Computed values

Q: What does B2GP-PLYP-D3(BJ)//ωB97X-D3(BJ) give for the gas-phase dissociation Hf(GeH3)Cl3 → Hf(GeH3)Cl2 + Cl (remark: not checked against measurements)?
A: The bond strength (BDE, 0 K) is 5.46 eV.

Q: What does PBE0-D3(BJ)//ωB97X-D3(BJ) give for the gas-phase dissociation C6F5 → C6F4 (SMILES Fc1c#cc(F)c(F)c1F) + F (parent molecule: pentafluorophenyl radical) (remark: not checked against measurements)?
A: The bond strength (BDE, 0 K) is 4.08 eV.

Q: What does CCSD(T)//ωB97X-D3(BJ) give for the gas-phase dissociation SiF(NMe2) → Si(NMe2) + F (remark: not checked against measurements)?
A: The bond strength (BDE, 0 K) is 6.32 eV.

Q: What does r2SCAN-D4//ωB97X-D3(BJ) give for cleavage of the B(SiCl3)Cl–Cl bond in gas-phase B(SiCl3)Cl2 (remark: not checked against measurements)?
A: The bond strength (BDE, 0 K) is 4.96 eV.

Task: estimate the B2GP-PLYP-D3(BJ)//ωB97X-D3(BJ) result for the gas-phase dissociation Nb(O)H → NbH + O (remark: not checked against measurements).
Answer: bond strength (BDE, 0 K) 7.80 eV

Q: What does ωB97M-V//ωB97X-D3(BJ) give for cleavage of the CHF2–H bond in gas-phase CH2F2 (remark: not checked against measurements)?
A: The bond strength (BDE, 0 K) is 4.29 eV.

Task: estimate the B2GP-PLYP-D3(BJ)//ωB97X-D3(BJ) result for the gas-phase dissociation AlH2(OMe) → AlH(OMe) + H (remark: not checked against measurements).
Answer: bond strength (BDE, 0 K) 3.51 eV

Task: estimate the PBE0-D3(BJ)//ωB97X-D3(BJ) result for the gas-phase dissociation GeH3Cl → GeH2Cl + H (remark: not checked against measurements).
Answer: bond strength (BDE, 0 K) 3.37 eV

Task: estimate the PBE0-D3(BJ)//ωB97X-D3(BJ) result for the gas-phase dissociation HfCl2(OEt) → HfCl2 + OEt (remark: not checked against measurements; a structure keeps a stray imaginary mode).
Answer: bond strength (BDE, 0 K) 5.17 eV

Q: What does B2GP-PLYP-D3(BJ)//ωB97X-D3(BJ) give for the gas-phase dissociation GaClBr → GaCl + Br (remark: not checked against measurements)?
A: The bond strength (BDE, 0 K) is 1.51 eV.

Task: estimate the r2SCAN-D4//ωB97X-D3(BJ) result for the dissociation of gaseous C5F10O into (CF3)2CFCO and CF3 (parent molecule: perfluoro(3-methyl-2-butanone)) (remark: not checked against measurements).
Answer: bond strength (BDE, 0 K) 3.19 eV

Task: estimate the B2GP-PLYP-D3(BJ)//ωB97X-D3(BJ) result for the gas-phase dissociation Mo(allyl)2 → Mo(allyl) + allyl (remark: not checked against measurements; a ground state's spin is unsure).
Answer: bond strength (BDE, 0 K) 3.34 eV

Task: estimate the ωB97M-V//ωB97X-D3(BJ) result for cleavage of the TaCl3–O bond in gas-phase TaOCl3 (remark: not checked against measurements; a ground state's spin is unsure; spin-contaminated).
Answer: bond strength (BDE, 0 K) 7.91 eV

Task: estimate the B2GP-PLYP-D3(BJ)//ωB97X-D3(BJ) result for the Li + OAc dissociation channel of the isolated Li(OAc) molecule (remark: not checked against measurements).
Answer: bond strength (BDE, 0 K) 5.13 eV

Q: What does ωB97M-V//ωB97X-D3(BJ) give for the gas-phase dissociation GePhCl3 → GeCl3 + Ph (remark: not checked against measurements)?
A: The bond strength (BDE, 0 K) is 3.73 eV.

Task: estimate the PBE0-D3(BJ)//ωB97X-D3(BJ) result for the gas-phase dissociation SnF4(NHMe2) → SnF3(NHMe2) + F (remark: not checked against measurements).
Answer: bond strength (BDE, 0 K) 4.63 eV

Q: What does ωB97M-V//ωB97X-D3(BJ) give for the gas-phase dissociation TiCl3(SMe) → TiCl3 + SMe (remark: not checked against measurements; unsure, as CCSD(T) disagrees)?
A: The bond strength (BDE, 0 K) is 2.42 eV.

Q: What does r2SCAN-D4//ωB97X-D3(BJ) give for the gas-phase dissociation ReO3 → ReO2 + O (remark: not checked against measurements)?
A: The bond strength (BDE, 0 K) is 6.81 eV.

Task: estimate the ωB97M-V//ωB97X-D3(BJ) result for the gas-phase dissociation SbH2(tBu) → SbH(tBu) + H (remark: not checked against measurements).
Answer: bond strength (BDE, 0 K) 2.80 eV

Task: estimate the PBE0-D3(BJ)//ωB97X-D3(BJ) result for the gas-phase dissociation Mo(O)EtCl → MoOCl + C2H5 (remark: not checked against measurements; a ground state's spin is unsure).
Answer: bond strength (BDE, 0 K) 2.49 eV

Task: estimate the ωB97M-V//ωB97X-D3(BJ) result for cleavage of the WO–Cl bond in gas-phase WOCl (remark: not checked against measurements; a ground state's spin is unsure).
Answer: bond strength (BDE, 0 K) 4.42 eV

Task: estimate the r2SCAN-D4//ωB97X-D3(BJ) result for cleavage of the ReF4–O bond in gas-phase ReOF4 (remark: not checked against measurements).
Answer: bond strength (BDE, 0 K) 6.61 eV

Task: estimate the ωB97M-V//ωB97X-D3(BJ) result for cleavage of the CHCl2–Br bond in gas-phase CHCl2Br (remark: not checked against measurements).
Answer: bond strength (BDE, 0 K) 2.44 eV

Task: estimate the ωB97M-V//ωB97X-D3(BJ) result for cleavage of the XeF2–F bond in gas-phase XeF3 (remark: not checked against measurements).
Answer: bond strength (BDE, 0 K) 0.19 eV